DFT results

At the r2SCAN level, monoclinic PdPuO4 in No. 14 shows a calculated bandgap of 0.38 eV.
According to r2SCAN, orthorhombic La2ScAg in No. 44 has a density of states at the Fermi level of 1.23 per eV per atom.